Computed values

At the MS0 level, a (100) slab of AuAg$_{2}$ (Immm, No. 71) (5.7 Å thick film) (remark: doubtful) shows a DOS within ~0.2 eV of E$_{F}$ of 0.366 states/eV per atom.

According to DFT-PBEsol, a (110) slab of ordered NbW$_{0.8}$Mo$_{0.2}$ (P4/mmm, No. 123) (4.5 Å thick film) (remark: doubtful) has a DOS within ~0.2 eV of E$_{F}$ of 1.488 states/eV per atom.

At the N12 level, a (10-10) slab of Pt$_{3}$Cu (R-3m, No. 166) (4.7 Å thick film) shows a DOS within ~0.2 eV of E$_{F}$ of 1.421 states/eV per atom.

At the DFT-HSE06 level, a (100) slab of SrAu$_{2}$ZnGa (I-4m2, No. 119) (6.4 Å thick film) (remark: doubtful) shows a DOS within ~0.2 eV of E$_{F}$ of 0.376 states/eV per atom.

At the DFT-PBEsol level, a (11-20) slab of VMoC (P3m1, No. 156) (5.9 Å thick film) shows a DOS within ~0.2 eV of E$_{F}$ of 0.995 states/eV per atom.

According to DFT-r2SCAN, TiAl$_{2}$ (Pmmn, No. 59) has a DOS within ~0.2 eV of E$_{F}$ of 0.633 states/eV per atom.

According to DFT-r2SCAN, a (100) slab of PdPtGe (I-4m2, No. 119) (9.9 Å thick film) has a DOS within ~0.2 eV of E$_{F}$ of 0.419 states/eV per atom.

At the DFT (LDA) level, the (101) surface of AgAl4 (I4/mmm) (11.4 Å film) (remark: doubtful) shows a DOS within ~0.2 eV of E$_{F}$ of 0.450 states/eV per atom.

According to DFT-PBEsol, a (110) slab of LaYInGa (P4mm, No. 99) (5.2 Å thick film) has a DOS within ~0.2 eV of E$_{F}$ of 0.869 states/eV per atom.

According to DFT-PBEsol, the (100) surface of Ir2Ni8Zn (C2/m) (12.2 Å film) has a DOS within ~0.2 eV of E$_{F}$ of 1.561 states/eV per atom, a spin polarization near E$_{F}$ of -19.57 % and a largest single-site spin moment (m$_{max}$) of 0.772 μB.

At the DFT (LDA) level, YScSe$_{2}$ (R3m, No. 160) shows a DOS within ~0.2 eV of E$_{F}$ of 0.358 states/eV per atom and a mean magnitude of the group velocity on the Fermi surface of 2.811 10⁵ m/s.

At the r2SCAN+D3(BJ)-ATM+SOC level, a (001) slab of MgGaAs (C2, No. 5) (15.0 Å thick film) shows a DOS within ~0.2 eV of E$_{F}$ of 0.049 states/eV per atom.

At the DFT-PBEsol level, Nb$_{3}$W$_{2}$Mo$_{3}$ (P-1, No. 2) (remark: doubtful: it relaxed to a cell whose proportions differ from the given one's by over 8%) shows a DOS within ~0.2 eV of E$_{F}$ of 0.467 states/eV per atom, a VRH shear modulus G of 111.7 GPa, a Young's modulus (Voigt–Reuss–Hill average) of 292.3 GPa, a Poisson's ratio (Hill) of 0.308, a longitudinal sound speed in the polycrystalline material of 5.791 km s⁻¹ and a speed of sound (shear waves, polycrystal) of 3.049 km s⁻¹.

According to DFT-r2SCAN, Ta$_{5}$W$_{2}$ (R-3m, No. 166) has a DOS within ~0.2 eV of E$_{F}$ of 0.912 states/eV per atom.

At the TM level, CrIrNi (P2$_{1}$/m, No. 11) shows a DOS within ~0.2 eV of E$_{F}$ of 0.810 states/eV per atom.

According to rev-vdW-DF2, a (11-20) slab of IrNiSi$_{4}$ (R-3m, No. 166) (7.8 Å thick film) has a DOS within ~0.2 eV of E$_{F}$ of 0.405 states/eV per atom.